First-principles data

Compound & Case & Theory & Remark & Result \\
\hline
interface between CoSi$_2$ and diamond(111) & - & r²SCAN & - & γ$_{int}$ 3.42 J/m2 \\
interface between ScPt and ZnTe(001) & - & r2SCAN with HSE06 band edges & this method failed its lab check & electron injection barrier 0.75 eV; hole injection barrier 1.20 eV \\
Pmc21 InGaN2(110) [wurtzite (10-10)] on Pnma Ca2GeO4(100) & - & r2SCAN+rVV10 with HSE06 band edges & - & valence band offset ΔE$_v$ (positive if lower in Ca$_2$GeO$_4$) 2.10 eV; conduction band offset ΔE$_c$ (positive if lower in Ca$_2$GeO$_4$) -1.76 eV \\
Pbam Bi2Al4O9(010) on P21/c La2Si2O7(011) & - & r2SCAN+rVV10 with HSE06 band edges & - & valence band offset ΔE$_v$ (positive if lower in La$_2$Si$_2$O$_7$) 0.08 eV; conduction band offset ΔE$_c$ (positive if lower in La$_2$Si$_2$O$_7$) -3.01 eV \\
interface of β-Al$_{0.75}$Ga$_{1.25}$O$_3$ with β-Al$_{1.25}$In$_{0.25}$Ga$_{0.5}$O$_3$ grown on β-Ga$_2$O$_3$($\bar{2}$01) & - & a dielectric-dependent hybrid + spin-orbit coupling & this method failed a lab check: barrier for holes & valence band offset ΔE$_v$ (positive if lower in β-Al$_{1.25}$In$_{0.25}$Ga$_{0.5}$O$_3$) 0.022 eV \\
crystalline HfNb on amorphous HfO2 & - & r²SCAN & a learned potential made the glass & work function of the separated electrode 4.143 eV; W$_{sep}$ (unrelaxed) 3.892 J/m2 \\
crystalline Ti$_3$HfN$_4$ in contact with a-Al$_2$O$_3$, with 2 interfacial O atoms per nm² & - & r²SCAN & a learned potential made the glass; this method failed its lab check & effective gate work function φ$_m$,eff 3.992 eV \\
orthorhombic perovskite-type CaTiO$_3$(100) with a CuAu(101) overlayer & - & r2SCAN+rVV10 with HSE06 band edges & - & electron injection barrier 0.57 eV \\
rhombohedral ZnTiO$_3$(0001) covered by orthorhombic Al$_4$CO$_4$(110) & - & r2SCAN+rVV10 & - & interfacial work of separation 1.35 J/m2; shortest interatomic distance across the interface 1.84 Å; dipole potential step across the interface 0.79 eV \\
rhombohedral SrCN$_2$(01$\bar{1}$2)/TiO$_2$(112) (I4$_1$/amd) heterojunction & - & r2SCAN+rVV10 with HSE06 band edges & - & valence band offset ΔE$_v$ (positive if lower in TiO$_2$) 1.51 eV; conduction band offset ΔE$_c$ (positive if lower in TiO$_2$) 2.32 eV \\
crystalline HfNbC$_2$ in contact with a-HfO$_2$, with 4.5 interfacial O atoms per nm² & - & r²SCAN & a learned potential made the glass; this method failed its lab check & effective gate work function φ$_m$,eff 3.661 eV \\
VPd2 on O-terminated diamond(001) & - & r2SCAN with HSE06 band edges & this method failed its lab check & electron injection barrier 3.06 eV; hole injection barrier 2.24 eV \\
Te in place of Si at the interface of C49-TiSi2(010) on Si(001) & 0.84×10¹⁴ per cm² & r²SCAN & the contact is strongly strained; an idealized interface; this method failed its lab check & dopant segregation energy (interface minus Si bulk) -2.36 eV; ΔE$_{seg}$ from C49-TiSi$_2$ -2.86 eV \\
rhombohedral perovskite-type LaAlO$_3$(10$\bar{1}$4) with a Sn(100) overlayer & - & r2SCAN+rVV10 with HSE06 band edges & - & electron injection barrier 1.48 eV \\
indium impurity on the Si site at the Si(001)/SiO$_2$ interface, structural model including a dimer & 1.69×10¹⁴ per cm² & r²SCAN & a nearly equal site gives another shift; energies inside the insulator are largely the cost of charging the slab; an idealized interface; this method failed its lab check & energy change on moving from the main interface site to an interstitial site in the interior of SiO$_2$ 1.02 eV \\
vertical In2Se3-tet/GaGeTe heterostructure of monolayers & - & r2SCAN+rVV10 with HSE06 band edges & this method failed a lab check: barrier for holes & valence band offset ΔE$_v$ (positive if lower in In$_2$Se$_3$-tet) 0.103 eV \\
AlSb/AlAs0.25Sb0.75 on InAs(001) & - & HSE06 + spin-orbit coupling & - & conduction band offset ΔE$_c$ (positive if lower in AlSb) -0.145 eV; valence band offset ΔE$_v$ (positive if lower in AlAs$_{0.25}$Sb$_{0.75}$) 0.137 eV; calculated band gap of AlSb 1.419 eV; calculated band gap of AlAs$_{0.25}$Sb$_{0.75}$ 1.412 eV \\
W(110) on Mo-ended Mo3Si(001) (A15 structure) & - & r2SCAN+rVV10 & - & interfacial work of separation 4.45 J/m2; W$_{ad}$ (capped at 2γ_metal) 4.45 J/m2; Young contact angle θ$_Y$ 82 deg; interlayer distance at the interface 1.88 Å \\
Bi2Te3 on PbI2 & - & r2SCAN+rVV10 with HSE06 band edges & this method failed a lab check: barrier for holes & valence band offset ΔE$_v$ (positive if lower in Bi$_2$Te$_3$) -1.194 eV \\
bct In(001)/ferroelectric orthorhombic HfO$_2$(100) contact & - & r2SCAN+rVV10 with HSE06 band edges & this method failed a lab check: a barrier's change between two metals on one substrate & electron injection barrier 1.49 eV; hole injection barrier 4.55 eV \\
Pca21 HfO2(100) on Fm-3m HfN(100) & - & r2SCAN+rVV10 & this method missed its lab check & out-of-plane static dielectric constant of the film 18.6 \\
orthorhombic PtSi(011)/rhombohedral CaPtF$_6$(01$\bar{1}$2) contact & - & r2SCAN+rVV10 with HSE06 band edges & this method failed a lab check: a barrier's change between two metals on one substrate & electron injection barrier 1.90 eV; hole injection barrier 2.75 eV \\
interface of In$_{0.75}$Al$_{0.125}$Ga$_{0.125}$P with GaAs grown on GaAs(001) & - & HSE06 + spin-orbit coupling & - & conduction band offset ΔE$_c$ (positive if lower in In$_{0.75}$Al$_{0.125}$Ga$_{0.125}$P) -0.051 eV; valence band offset ΔE$_v$ (positive if lower in GaAs) -0.440 eV; calculated band gap of In$_{0.75}$Al$_{0.125}$Ga$_{0.125}$P 1.795 eV; calculated band gap of GaAs 1.304 eV \\
interface between YPt$_2$ and AlGaSb$_2$(110) & - & r²SCAN & - & γ$_{int}$ 0.32 J/m2 \\
a-SiO$_2$/largely crystalline HfO$_2$ stack with a dipole layer of GdO_x & - & r2SCAN with HSE06's opening & a learned potential made the glass; 4f levels left out & calculated bandgap (slab calculation) 4.931 eV \\
P-3m1 PtSe2(0001) on P4mm PbTiO3(100) & - & r2SCAN+rVV10 & this method failed a lab check: work of separation & interfacial work of separation 0.41 J/m2 \\
I41/amd BaCu2O2(100) on P63mc GaN(11-20) & - & r2SCAN+rVV10 & - & interfacial work of separation 1.70 J/m2; shortest interatomic distance across the interface 1.89 Å; dipole potential step across the interface -2.37 eV \\
crystalline Ru in contact with a-HfO$_2$ & - & r²SCAN & a learned potential made the glass & work function of the separated electrode 4.980 eV; W$_{sep}$ (unrelaxed) 1.394 J/m2 \\
trigonal HfS$_2$(0001) covered by MgCu2-type YPt$_2$(111) & - & r2SCAN+rVV10 & this method failed a lab check: work of separation & interfacial work of separation 1.47 J/m2 \\
interface between C$_{49}$-TiSi$_2$ and Si(111), with Er segregation & - & r2SCAN with HSE06 band edges & this method failed its lab check; 4f levels left out & electron injection barrier 0.33 eV; hole injection barrier 0.79 eV \\
orthorhombic YFeO$_3$(110)/rhombohedral Sr$_3$P$_2$O$_8$(0001) heterojunction & - & r2SCAN+rVV10 with HSE06 band edges & - & valence band offset ΔE$_v$ (positive if lower in Sr$_3$P$_2$O$_8$) 0.81 eV; conduction band offset ΔE$_c$ (positive if lower in Sr$_3$P$_2$O$_8$) -3.10 eV \\
amorphous P0.8Ti0.2O2.4 on Si & - & dielectric-dependent PBE0 & a learned potential made the glass; this method failed its lab check & calculated electronic band gap of the insulating layer 6.539 eV \\